With r2SCAN meta-GGA, we obtain for TiMo2Al (P42/mmc, No. 131) a mass per unit volume of 7.19 g/cc, a formation energy with respect to competing phases of 49 meV per atom, an atomization energy per atom of 5.14 eV per atom and an electronic density of states at the Fermi level N(EF) of 1.01 per eV per atom.
Calculations on TaON (Pmn21, No. 31) with r2SCAN meta-GGA yield a mass per unit volume of 9.88 g/cc and a formation energy with respect to competing phases of 127 meV per atom.
Calculations on KBiO2 (C2/c, No. 15) with r2SCAN+rVV10 yield a mass per unit volume of 6.31 g/cc, a formation energy with respect to competing phases of -46 meV per atom and an atomization energy per atom of 3.84 eV per atom.
With r2SCAN+rVV10, we obtain for ZnCN2 (I-42d, No. 122) a mass per unit volume of 3.42 g/cc, a formation energy with respect to competing phases of -121 meV per atom and an atomization energy per atom of 4.91 eV per atom.
Calculations on Cr4AlGeC2 (P-6m2, No. 187) with r2SCAN meta-GGA yield a mass per unit volume of 5.81 g/cc and an electronic density of states at the Fermi level N(EF) of 0.54 per eV per atom.
In the lab, GaSe (P63/mmc) shows a density of 5.03 g/cm³ (hexagonal). With DFT (PBE), we obtain for β-GaSe a mass per unit volume of 4.30 g/cc, a formation energy with respect to competing phases of -92 meV per atom and an atomization energy per atom of 3.22 eV per atom.
Measurements on Na4FeO3 (Cc) find a density of 2.75 g/cm³ (single crystal). Calculations on Na4FeO3 (C2/m, No. 12) with r2SCAN meta-GGA yield a mass per unit volume of 2.34 g/cc and an atomization energy per atom of 3.60 eV per atom.
Calculations on Ca2ZrBe4Si2 (P-3m1, No. 164) (non-spin-polarized) with r2SCAN meta-GGA yield a mass per unit volume of 2.82 g/cc, an atomization energy per atom of 4.06 eV per atom and an electronic density of states at the Fermi level N(EF) of 0.42 per eV per atom.
With r2SCAN meta-GGA, we obtain for BaBeGe2Te6 (P1) a mass per unit volume of 5.28 g/cc, a formation energy with respect to competing phases of 31 meV per atom and an atomization energy per atom of 3.25 eV per atom.
With DFT (PBE), we obtain for Cs6Pr4Te9 (P2/m, No. 10) a mass per unit volume of 4.67 g/cc and a formation energy with respect to competing phases of 41 meV per atom.
Calculations on Mn2Mo2O9 (R-3, No. 148) with r2SCAN+U yield a mass per unit volume of 2.77 g/cc and a formation energy with respect to competing phases of 102 meV per atom.
Calculations on GdThSi4 (P6/mmm, No. 191) with r2SCAN meta-GGA yield a mass per unit volume of 7.01 g/cc, a formation energy with respect to competing phases of 30 meV per atom, an atomization energy per atom of 5.36 eV per atom and an electronic density of states at the Fermi level N(EF) of 0.41 per eV per atom.
Calculations on LiOsWO6 (R3) with r2SCAN+rVV10 yield a mass per unit volume of 8.06 g/cc, a formation energy with respect to competing phases of 47 meV per atom and an atomization energy per atom of 5.83 eV per atom.
With r2SCAN+rVV10, we obtain for RbCr2AsSe2 (P-6m2, No. 187) a mass per unit volume of 5.36 g/cc, a formation energy with respect to competing phases of 19 meV per atom and an atomization energy per atom of 3.65 eV per atom.
Calculations on CuB4AsS3 (Pm, No. 6) with r2SCAN meta-GGA yield a mass per unit volume of 3.46 g/cc and an atomization energy per atom of 4.69 eV per atom.
Calculations on YInZrO5 (Cc, No. 9) with r2SCAN meta-GGA yield a mass per unit volume of 5.86 g/cc and an atomization energy per atom of 6.40 eV per atom.